Calculated properties

## baddeleyite-type hafnium dioxide, Ru atom occupying a Hf lattice site, charge -1, spin 1/2, about C1 symmetry, nucleus: O with 3 Hf at 2.08 to 2.13 Å, 2.66 Å from the atom with the most spin
r2SCAN on HSE06 geometries results
¹⁷O quadrupolar coupling constant C$_{Q}$: 1.33 MHz
atomic spin population (Voronoi partitioning): 0.049 electrons

## α-quartz silicon(IV) oxide (P3$_{2}$21, #154), B–H defect pair (B$_\text{Si}$–H$_\text{i}$), charge -1, spin 1/2, about C1 symmetry, nucleus: O with 1 B at 1.47 Å and 1 Si at 1.58 Å, 2.35 Å from the atom with the most spin
r2SCAN on HSE06 geometries results
remark: this charge is never the stable one
¹⁷O quadrupolar coupling constant C$_{Q}$: -6.00 MHz
atomic spin population (Voronoi partitioning): 0.034 electrons